Compound & Symmetry & Theory & Result \\
\hline
Pt-Au-Zn compound PtAu5Zn6 & Immm & DFT-r2SCAN & mean Bader charge (Pt) -0.87 e; mean Bader charge (Au) -0.59 e; mean Bader charge (Zn) 0.64 e \\
Sn3TeSe6 & P2_1/m & r2SCAN+rVV10 & mean Bader charge (Sn) 1.07 e; mean Bader charge (Te) 0.87 e; mean Bader charge (Se) -0.68 e \\